First-principles data

TaAu (P4/mmm); r²SCAN; DOS within ~0.4 eV of E_F 0.668 states/eV per atom; maximum zone-centre vibrational frequency of the computational cell 163.6 cm⁻¹
hexagonal close-packed Ti, [11-20], [1-100] shear strain component = +3%; LDA; DOS within ~0.2 eV of E_F 1.160 states/eV per atom; Fermi-surface average of v_F 2.684 10⁵ m/s; E(ε) − E(0) 1.930 meV/atom; shear stress component 0.935 GPa